{"formula": "LiMgTeI", "sg": "R3m", "xc": "DFT (r2SCAN)", "ΔEf [eV/atom]": -1.26}
{"formula": "chalcopyrite CuGaTe2", "sg": "I-42d", "case": "+1.5% uniaxial strain along [110]", "xc": "DFT (r2SCAN)", "lowest Γ-point phonon frequency excluding acoustic modes (imaginary reported as negative) [cm-1]": 59.85}
{"formula": "TaSi5C6", "sg": "P3m1", "xc": "mTASK", "density of states N(E) averaged over approximately EF ± 0.4 eV [states/eV per atom]": 0.142}
{"formula": "V6TaMo", "sg": "P4/mmm", "xc": "LAK", "density of states N(E) averaged over approximately EF ± 0.2 eV [states/eV per atom]": 1.570}
{"formula": "Mg2Ag2Ga2SeS5", "sg": "P1", "xc": "r²SCAN+D3(BJ)", "remark": "doubtful", "directionally averaged hole effective mass (harmonic mean) [m0]": 1.115}
{"formula": "C2HgN2Te2", "sg": "P2_1/c", "xc": "r²SCAN+D3(BJ)", "remark": "doubtful: it relaxed to a cell whose proportions differ from the given one's by over 8%", "calculated direct gap Eg,dir [eV]": 2.085}
{"formula": "Ga3Al4N7", "sg": "R3m", "xc": "DFT-PBEsol", "aggregate shear-wave velocity VS [km/s]": 4.979, "θD from the mean sound velocity [K]": 743.8}
{"formula": "RbKZrF6", "sg": "P312", "xc": "DFT (LDA)", "remark": "doubtful: it relaxed to a cell whose proportions differ from the given one's by over 8%", "V/N [Å³ per atom]": 17.8}
{"formula": "Ca4BiTe2Br", "sg": "I4/mmm", "case": "at p = 2 GPa", "xc": "DFT (LDA)", "lowest Γ-point phonon frequency excluding acoustic modes (imaginary reported as negative) [cm-1]": 53.04}
{"formula": "ZrGeO4", "sg": "Cmmm", "xc": "DFT (r2SCAN)", "ε(0)": 23.3}
{"formula": "BaPd2Ag4", "sg": "I4/mmm", "xc": "hybrid DFT (HSE06)", "calculated band gap [eV]": 0.00}
{"formula": "WRu3", "sg": "P63/mmc", "case": "on the lattice of TaRu3", "xc": "DFT-PBEsol", "density of states N(E) averaged over approximately EF ± 0.2 eV [states/eV per atom]": 1.045}